Calculated properties

C$_{5}$CrSi$_{3}$Ti (P3m1), under biaxial strain of -1% in the (0001) plane
functional: r2SCAN
unit cell dimension a: 3.107 Å
unit-cell edge length c: 13.07 Å
ρ$_{calc}$: 3.709 g/cm^3
⟨d$_{NN}$⟩: 1.900 Å
d$_{min}$(Ti–first shell): 1.976 Å
distance from titanium to the furthest atom in its first coordination sphere: 2.096 Å

Ir$_{2}$Ni (P-3m1), +1% [11-20] uniaxial strain
functional: r2SCAN
average transverse strain: -0.259 %

B$_{2}$HfZr (Amm2)
functional: WC
electronic density of states near the Fermi level (within about 0.4 eV): 0.606 states/eV per atom

BaO$_{6}$Se$_{2}$Sr (R-3)
functional: r²SCAN+D4
formation energy per atom: -2.0 eV atom⁻¹